DFT results

## Ti6Mo3WRh2 (I4mm)
PET-OMat-S (machine-learned potential) results
transverse speed of sound in a polycrystal: 2.154 km/s
elastic Debye temperature: 290.7 K

## K2PtI4 (P4/mmm)
MACE-MPA-0+D3(BJ) (machine-learned potential) results
shear modulus (Hill average): 6.81 GPa
Young's modulus (Hill average): 16.84 GPa
elastic constant C11: 26.43 GPa
elastic constant C12: 3.57 GPa
elastic constant C13: 5.81 GPa
elastic constant C33: 14.93 GPa

## LaZnGa3 intermetallic (P2_1/m, No. 11), (0 0 1) facet, 11.4 Å film
DFT-r2SCAN results
calculated band gap: 0.00 eV

## Ga18TeSe11S6 (P31m, No. 157)
evGW0@PBEsol results
calculated widest gap near the Fermi level: 1.973 eV
calculated gap between filled and empty levels: 1.973 eV

## Fe2Co5Si (Pbam), (100) surface, 9.6 Å film
DFT-r2SCAN results
work function: 4.22 eV

## InSb5Se4Te5 (Cm), sheet, 2 layers
r²SCAN+rVV10 results
remark: doubtful
electron affinity: 4.39 eV

## zirconium vanadium selenide (ZrVSe4) (P2/m, No. 10)
rVV10 results
mean spacing of the layers: 6.088 Å

## MnP-type ZrTe (1 1 0) surface, 5.0 Å film
DFT-r2SCAN results
work function: 3.93 eV

## Rh3Zn intermetallic (I4/mmm, No. 139)
MS1 results
density of states within about 0.4 eV of the Fermi level: 0.750 states/eV per atom

## palladium copper selenide (Pd5CuSe8) (I-4m2, No. 119), V_Pd (q = 0) center (4-fold site), 28-atom cell, from the pure elements
DFT-r2SCAN results
formation energy: 0.60 eV

## cotunnite-type MnF2 (Pnma), (001) surface, 6.9 Å film
vdW-DF2 results
remark: not the ground state
electron affinity: 4.23 eV

## scandium zinc telluride (Sc6ZnTe2) (P-62m, No. 189)
DFT (LDA) results
density of states within about 0.2 eV of the Fermi level: 1.316 states/eV per atom

## Cu7Zn intermetallic (Fm-3m, No. 225), C_i (q = 0) center, 32-atom cell
DFT-r2SCAN results
largest shift of a host atom: 0.112 Å

## CdZn3Se3Te (Imm2, No. 44)
DFT-r2SCAN results
electron effective mass: 0.11 electron masses

## 3R-CuAlO2, Br_O center, 1 in 14
r²SCAN+D3(BJ)-ATM results
substitution energy: 6.83 eV

## ordered CdS0.5Te0.5 (R3m, No. 160), Cu_i (q = 0) center, 48-atom cell
DFT-r2SCAN results
largest shift of a host atom: 0.125 Å